{"compound": "gaseous BH(OiPr)", "system": "name: hydrido(isopropoxo)boron", "method": "G0W0@ωB97X-D3(BJ)//ωB97X-D3(BJ)", "remark": "not checked against measurements", "binding energy of occupied level 13, counted from the highest, with levels of like energy grouped [eV]": 18.3, "binding energy of occupied level 14, counted from the highest, with levels of like energy grouped [eV]": 20.4, "binding energy of occupied level 15, counted from the highest, with levels of like energy grouped [eV]": 23.0, "binding energy of occupied level 16, counted from the highest, with levels of like energy grouped [eV]": 25.4, "binding energy of occupied level 17, counted from the highest, with levels of like energy grouped [eV]": 32.1}
{"compound": "gaseous ZrCl3(NHMe)", "system": "name: trichloro(methylamido)zirconium", "method": "G0W0@ωB97X-D3(BJ)//ωB97X-D3(BJ)", "remark": "not checked against measurements", "binding energy of occupied level 13, counted from the highest, with levels of like energy grouped [eV]": 27.5, "binding energy of occupied level 14, counted from the highest, with levels of like energy grouped [eV]": 38.2}
{"compound": "gaseous MoO2(Me-amd)", "system": "name: (N,N'-dimethylacetamidinato)dioxomolybdenum", "method": "G0W0@ωB97X-D3(BJ)//ωB97X-D3(BJ)", "remark": "not checked against measurements", "binding energy of occupied level 13, counted from the highest, with levels of like energy grouped [eV]": 14.6, "binding energy of occupied level 14, counted from the highest, with levels of like energy grouped [eV]": 14.9, "binding energy of occupied level 15, counted from the highest, with levels of like energy grouped [eV]": 15.3, "binding energy of occupied level 16, counted from the highest, with levels of like energy grouped [eV]": 15.6, "binding energy of occupied level 17, counted from the highest, with levels of like energy grouped [eV]": 16.6, "binding energy of occupied level 18, counted from the highest, with levels of like energy grouped [eV]": 17.2}
{"compound": "gaseous GeFBr2", "system": "name: dibromofluorogermyl radical", "method": "G0W0@ωB97X-D3(BJ)//ωB97X-D3(BJ)", "remark": "not checked against measurements", "binding energy of occupied level 13, counted from the highest, with levels of like energy grouped [eV]": 24.6, "binding energy of occupied level 14, counted from the highest, with levels of like energy grouped [eV]": 25.1, "binding energy of occupied level 15, counted from the highest, with levels of like energy grouped [eV]": 36.3}
{"compound": "gaseous NiOF", "system": "name: fluorooxonickel", "method": "G0W0@ωB97X-D3(BJ)//ωB97X-D3(BJ)", "remark": "not checked against measurements", "binding energy of occupied level 13, counted from the highest, with levels of like energy grouped [eV]": 14.4, "binding energy of occupied level 14, counted from the highest, with levels of like energy grouped [eV]": 15.7, "binding energy of occupied level 15, counted from the highest, with levels of like energy grouped [eV]": 16.4, "binding energy of occupied level 16, counted from the highest, with levels of like energy grouped [eV]": 17.2, "binding energy of occupied level 17, counted from the highest, with levels of like energy grouped [eV]": 28.5, "binding energy of occupied level 18, counted from the highest, with levels of like energy grouped [eV]": 31.0}
{"compound": "gaseous MoOBr", "system": "name: bromooxomolybdenum", "method": "G0W0@ωB97X-D3(BJ)//ωB97X-D3(BJ)", "remark": "not checked against measurements", "binding energy of occupied level 13, counted from the highest, with levels of like energy grouped [eV]": 28.3}
{"compound": "gaseous MoCl(OH)", "system": "name: chloro(hydroxo)molybdenum", "method": "G0W0@ωB97X-D3(BJ)//ωB97X-D3(BJ)", "remark": "not checked against measurements", "binding energy of occupied level 13, counted from the highest, with levels of like energy grouped [eV]": 16.9, "binding energy of occupied level 14, counted from the highest, with levels of like energy grouped [eV]": 24.0, "binding energy of occupied level 15, counted from the highest, with levels of like energy grouped [eV]": 30.4}
{"compound": "gaseous FeF2(CO)", "system": "name: carbonyldifluoroiron", "method": "G0W0@ωB97X-D3(BJ)//ωB97X-D3(BJ)", "remark": "not checked against measurements", "binding energy of occupied level 13, counted from the highest, with levels of like energy grouped [eV]": 16.8, "binding energy of occupied level 14, counted from the highest, with levels of like energy grouped [eV]": 17.2, "binding energy of occupied level 15, counted from the highest, with levels of like energy grouped [eV]": 18.4, "binding energy of occupied level 16, counted from the highest, with levels of like energy grouped [eV]": 21.2, "binding energy of occupied level 17, counted from the highest, with levels of like energy grouped [eV]": 34.8, "binding energy of occupied level 18, counted from the highest, with levels of like energy grouped [eV]": 37.5}
{"compound": "gaseous Ru(OAc)3", "system": "name: tris(acetato)ruthenium", "method": "G0W0@ωB97X-D3(BJ)//ωB97X-D3(BJ)", "remark": "not checked against measurements", "binding energy of occupied level 13, counted from the highest, with levels of like energy grouped [eV]": 14.6, "binding energy of occupied level 14, counted from the highest, with levels of like energy grouped [eV]": 15.9, "binding energy of occupied level 15, counted from the highest, with levels of like energy grouped [eV]": 16.1, "binding energy of occupied level 16, counted from the highest, with levels of like energy grouped [eV]": 16.4, "binding energy of occupied level 17, counted from the highest, with levels of like energy grouped [eV]": 16.4, "binding energy of occupied level 18, counted from the highest, with levels of like energy grouped [eV]": 16.9}
{"compound": "gaseous Fe(acac)", "system": "name: (acetylacetonato)iron", "method": "G0W0@ωB97X-D3(BJ)//ωB97X-D3(BJ)", "remark": "not checked against measurements; a ground state's spin is unsure", "binding energy of occupied level 13, counted from the highest, with levels of like energy grouped [eV]": 13.1, "binding energy of occupied level 14, counted from the highest, with levels of like energy grouped [eV]": 13.3, "binding energy of occupied level 15, counted from the highest, with levels of like energy grouped [eV]": 13.8, "binding energy of occupied level 16, counted from the highest, with levels of like energy grouped [eV]": 13.9, "binding energy of occupied level 17, counted from the highest, with levels of like energy grouped [eV]": 14.0, "binding energy of occupied level 18, counted from the highest, with levels of like energy grouped [eV]": 14.3}
{"compound": "gaseous BBr3(py)", "system": "name: tribromo(pyridine)boron", "method": "G0W0@ωB97X-D3(BJ)//ωB97X-D3(BJ)", "binding energy of occupied level 13, counted from the highest, with levels of like energy grouped [eV]": 16.4, "binding energy of occupied level 14, counted from the highest, with levels of like energy grouped [eV]": 17.2, "binding energy of occupied level 15, counted from the highest, with levels of like energy grouped [eV]": 17.6, "binding energy of occupied level 16, counted from the highest, with levels of like energy grouped [eV]": 17.8, "binding energy of occupied level 17, counted from the highest, with levels of like energy grouped [eV]": 19.6}
{"compound": "gaseous BuPO3H2", "system": "name: butylphosphonic acid", "method": "G0W0@ωB97X-D3(BJ)//ωB97X-D3(BJ)", "binding energy of occupied level 13, counted from the highest, with levels of like energy grouped [eV]": 16.3, "binding energy of occupied level 14, counted from the highest, with levels of like energy grouped [eV]": 16.7, "binding energy of occupied level 15, counted from the highest, with levels of like energy grouped [eV]": 18.6, "binding energy of occupied level 16, counted from the highest, with levels of like energy grouped [eV]": 19.7}
{"compound": "gaseous PMe2(OiPr)", "system": "name: isopropoxydimethylphosphine", "method": "G0W0@ωB97X-D3(BJ)//ωB97X-D3(BJ)", "binding energy of occupied level 13, counted from the highest, with levels of like energy grouped [eV]": 18.2, "binding energy of occupied level 14, counted from the highest, with levels of like energy grouped [eV]": 19.7}
{"compound": "gaseous W(CO)4(thf)", "system": "name: tetracarbonyl(tetrahydrofuran)tungsten", "method": "G0W0@ωB97X-D3(BJ)//ωB97X-D3(BJ)", "remark": "not checked against measurements", "binding energy of occupied level 13, counted from the highest, with levels of like energy grouped [eV]": 15.3, "binding energy of occupied level 14, counted from the highest, with levels of like energy grouped [eV]": 15.4, "binding energy of occupied level 15, counted from the highest, with levels of like energy grouped [eV]": 15.4, "binding energy of occupied level 16, counted from the highest, with levels of like energy grouped [eV]": 16.4, "binding energy of occupied level 17, counted from the highest, with levels of like energy grouped [eV]": 16.5, "binding energy of occupied level 18, counted from the highest, with levels of like energy grouped [eV]": 17.4}
{"compound": "gaseous Zr(NCO)(NMe2)3", "system": "name: tris(dimethylamido)(isocyanato)zirconium", "method": "G0W0@ωB97X-D3(BJ)//ωB97X-D3(BJ)", "remark": "not checked against measurements", "binding energy of occupied level 13, counted from the highest, with levels of like energy grouped [eV]": 16.5, "binding energy of occupied level 14, counted from the highest, with levels of like energy grouped [eV]": 19.9, "binding energy of occupied level 15, counted from the highest, with levels of like energy grouped [eV]": 23.0, "binding energy of occupied level 16, counted from the highest, with levels of like energy grouped [eV]": 27.1, "binding energy of occupied level 17, counted from the highest, with levels of like energy grouped [eV]": 27.3, "binding energy of occupied level 18, counted from the highest, with levels of like energy grouped [eV]": 32.6}
{"compound": "gaseous CrCl3", "system": "name: chromium trichloride", "method": "G0W0@ωB97X-D3(BJ)//ωB97X-D3(BJ)", "remark": "not checked against measurements", "binding energy of occupied level 13, counted from the highest, with levels of like energy grouped [eV]": 25.1, "binding energy of occupied level 14, counted from the highest, with levels of like energy grouped [eV]": 25.4}